Simulation summary

rev-vdW-DF2 gives the deposition of Ti5Si3(s) from 5 Ti(C6H6)2(g) and 6 Si2Cl6(g) with release of 10 C6H6(g) and 9 SiCl4(g) (remark: this method missed its lab check, putting depositions too far uphill) an electronic reaction energy of -6.16 eV, a reaction free energy with each gas at 1 bar (200 °C) of -10.97 eV, a reaction free energy with each gas at 1 bar (300 °C) of -11.94 eV and a reaction free energy with each gas at 1 bar (400 °C) of -12.89 eV.
optB88-vdW//rev-vdW-DF2 gives WF6 (g) + 3 CH3CH2OH (g) = W (s) + 3 CH3CHO (g) + 6 HF (g) (remark: this method missed its lab check, putting depositions too far uphill) an electronic reaction energy of 5.76 eV, a reaction free energy with each gas at 1 bar (200 °C) of 1.82 eV, a reaction free energy with each gas at 1 bar (300 °C) of 1.09 eV and a reaction free energy with each gas at 1 bar (400 °C) of 0.36 eV.
optB88-vdW//rev-vdW-DF2 predicts that the reaction Hf(CH3)2Cp2(g) + SiH4(g) → HfSi(s) + 2 CpH(g) + 1/2 C2H4(g) + H2(g) + CH4(g) (remark: this method missed its lab check, putting depositions too far uphill) has an electronic reaction energy of 0.69 eV, a reaction free energy with each gas at 1 bar (200 °C) of -0.86 eV, a reaction free energy with each gas at 1 bar (300 °C) of -1.19 eV and a reaction free energy with each gas at 1 bar (400 °C) of -1.51 eV.
RPBE//rev-vdW-DF2 gives the reaction Co(Me-amd)2(g) + 6 SiH2Cl2(g) → CoSi2(s) + 4 SiHCl3(g) + 2 C2H2(g) + 4 HCN(g) + 9 H2(g) (Me-amd: N,N'-dimethylacetamidinate) (remark: this method missed its lab check, putting depositions too far uphill) an electronic reaction energy of 8.36 eV, a reaction free energy with each gas at 1 bar (200 °C) of -0.59 eV, a reaction free energy with each gas at 1 bar (300 °C) of -2.10 eV and a reaction free energy with each gas at 1 bar (400 °C) of -3.64 eV.
rev-vdW-DF2 gives the overall reaction ScBr3(g) + (5/6) Si3H8(g) = ScSi(s) + (3/2) SiBr2(g) + (10/3) H2(g) (remark: this method missed its lab check, putting depositions too far uphill) an electronic reaction energy of 1.97 eV, a reaction free energy with each gas at 1 bar (200 °C) of 0.33 eV, a reaction free energy with each gas at 1 bar (300 °C) of 0.03 eV and a reaction free energy with each gas at 1 bar (400 °C) of -0.28 eV.
optB88-vdW//rev-vdW-DF2 gives the reaction Ir(hfac)(CO)2(g) + 7 H2O(g) → Ir(s) + CF3CHO(g) + 5 CO2(g) + 11/2 H2(g) + 3 HF(g) (hfac: hexafluoroacetylacetonate) (remark: this method missed its lab check, putting depositions too far uphill) an electronic reaction energy of 0.43 eV, a reaction free energy with each gas at 1 bar (200 °C) of -4.61 eV, a reaction free energy with each gas at 1 bar (300 °C) of -5.41 eV and a reaction free energy with each gas at 1 bar (400 °C) of -6.24 eV.
r2SCAN+rVV10//rev-vdW-DF2 gives the reaction MoF5(g) + 5/4 SiHCl3(g) + 5/4 H2(g) → Mo(s) + 5/4 SiF4(g) + 15/4 HCl(g) (remark: this method missed its lab check, putting depositions too far uphill) an electronic reaction energy of -2.90 eV, a reaction free energy with each gas at 1 bar (200 °C) of -3.60 eV, a reaction free energy with each gas at 1 bar (300 °C) of -3.75 eV and a reaction free energy with each gas at 1 bar (400 °C) of -3.90 eV.
r2SCAN+rVV10//rev-vdW-DF2 predicts that the reaction Cu(hfac)(vtms)(g) + 1/2 AlH3(N(CH3)3)(g) → Cu(s) + 1/2 AlH2(hfac)(g) + 1/2 Hhfac(g) + vtms(g) + 1/2 N(CH3)3(g) (Hhfac: hexafluoroacetylacetone (enol), hfac: hexafluoroacetylacetonate, vtms: vinyltrimethylsilane, SiC5H12) (remark: this method missed its lab check, putting depositions too far uphill) has an electronic reaction energy of -0.47 eV, a reaction free energy with each gas at 1 bar (200 °C) of -1.33 eV, a reaction free energy with each gas at 1 bar (300 °C) of -1.50 eV and a reaction free energy with each gas at 1 bar (400 °C) of -1.67 eV.
RPBE//rev-vdW-DF2 predicts that the reaction Ni(acac)2(g) + SiH3Cl(g) → NiSi(s) + 2 Hacac(g) + HCl(g) (Hacac: acetylacetone (enol), acac: acetylacetonate) (remark: this method missed its lab check, putting depositions too far uphill) has an electronic reaction energy of -0.88 eV, a reaction free energy with each gas at 1 bar (200 °C) of -1.57 eV, a reaction free energy with each gas at 1 bar (300 °C) of -1.72 eV and a reaction free energy with each gas at 1 bar (400 °C) of -1.87 eV.
RPBE//rev-vdW-DF2 predicts that the reaction Ni(CH2CHCH2)Cp(g) + (CH3)2NNH2(g) → Ni(s) + 8/3 CH3CHCH2(g) + 2 HCN(g) (remark: this method missed its lab check, putting depositions too far uphill) has an electronic reaction energy of -0.04 eV, a reaction free energy with each gas at 1 bar (200 °C) of -2.57 eV, a reaction free energy with each gas at 1 bar (300 °C) of -3.05 eV and a reaction free energy with each gas at 1 bar (400 °C) of -3.52 eV.
RPBE//rev-vdW-DF2 gives the reaction Ti(CH3)2Cp2(g) + SiCl4(g) → TiSi(s) + 6 C2H2(g) + 4 HCl(g) (remark: this method missed its lab check, putting depositions too far uphill) an electronic reaction energy of 15.15 eV, a reaction free energy with each gas at 1 bar (200 °C) of 8.28 eV, a reaction free energy with each gas at 1 bar (300 °C) of 7.02 eV and a reaction free energy with each gas at 1 bar (400 °C) of 5.77 eV.